Calculated properties

Crystal; System; Functional; Remark; Result
reaction Rh(cod)(Cp)* → Rh(cyclo[CCHCHCHCH])(cod)* + H* on Rh(211); cod: 1,5-cyclooctadiene; rev-vdW-DF2; this method missed its lab check; "barrier height from the adsorbed reactant to the transition state 0.47 eV; transition-state level on the energy profile, with the gas-phase reactant as zero -2.70 eV"
reaction Ru(dmbd)* → Ru(CH3C(CH2)C(CH2)CH2)* + H* on Ru(10-15); dmbd: 2,3-dimethylbutadiene; r²SCAN+rVV10//rev-vdW-DF2; "the same calculation in rev-vdW-DF2 missed its lab check; the barrier may be too low, as DFT didn't follow the whole path"; barrier height from the adsorbed reactant to the transition state 0.41 eV
SiBr2Cl2* → SiBr2Cl* + Cl* on the Si-terminated tetragonal WSi2(112) surface; -; r²SCAN+rVV10//rev-vdW-DF2; "the same calculation in rev-vdW-DF2 missed its lab check; a lower path, on which other bonds change too, may exist"; "barrier height from the adsorbed reactant to the transition state 0.90 eV; transition-state level on the energy profile, with the gas-phase reactant as zero 0.40 eV"
elementary step Ir(CH2CHCH2)2* → Ir(CH2CHCH2)(CH2CCH2)* + H* on the Si-terminated (011) surface of IrSi (axes b < a < c); -; optB88-vdW//rev-vdW-DF2; the same calculation in rev-vdW-DF2 missed its lab check; barrier height from the adsorbed reactant to the transition state 1.04 eV
SiF3CH3* → SiF2CH3* + F* on the Si-terminated tetragonal MoSi2(112) surface; -; optB88-vdW//rev-vdW-DF2; the same calculation in rev-vdW-DF2 missed its lab check; "barrier height from the adsorbed reactant to the transition state 1.04 eV; transition-state level on the energy profile, with the gas-phase reactant as zero 0.66 eV"
the reaction cyclo[CCHCHCHCHCH]* → CHCHCHCHCHC* on Si-terminated C49-TiSi2(021) (axes a < c < b); -; RPBE//rev-vdW-DF2; -; barrier height from the adsorbed reactant to the transition state 1.67 eV
surface reaction SiCl3F* → SiCl2F* + Cl* on the Si-terminated MnP-type RhSi(011) surface (axes b < a < c); -; optB88-vdW//rev-vdW-DF2; "the same calculation in rev-vdW-DF2 missed its lab check; further bonds break past the saddle"; "barrier height from the adsorbed reactant to the transition state 0.87 eV; transition-state level on the energy profile, with the gas-phase reactant as zero 0.33 eV"
the reaction Mo((CH3)3CN)2(N(CH3)2)2* → Mo(CH3C(CH2)(CH3)N)((CH3)3CN)(N(CH3)2)2* + H* on Mo(110) precovered with 2.3 (CH3)3CN per nm²; 1.75 nm² cell; optB88-vdW//rev-vdW-DF2; the same calculation in rev-vdW-DF2 missed its lab check on clean surfaces' barriers; "barrier height from the adsorbed reactant to the transition state 0.63 eV; transition-state level on the energy profile, with the gas-phase reactant as zero -1.09 eV; transition-state energy relative to that on the clean surface, both referenced to the gas phase 2.73 eV"